Simulation summary

Ba3Sc(CO3)F7 (Cmcm) by the Bethe-Salpeter equation for an X-ray absorption spectrum (on r²SCAN's bands) -> BSE-calculated cross-section σ at the first peak of the carbon K-edge NEXAFS spectrum 8.70 Mb
Ca2(CN2)F2 (P-3m1) by the Bethe-Salpeter equation for an X-ray absorption spectrum (on r²SCAN's bands) -> BSE-calculated cross-section σ at the first peak of the carbon K-edge NEXAFS spectrum 14.1 Mb
dolomite-type MgCd(CO3)2 (R-3) by the Bethe-Salpeter equation for an X-ray absorption spectrum (on r²SCAN's bands) -> BSE-calculated cross-section σ at the first peak of the carbon K-edge NEXAFS spectrum 8.90 Mb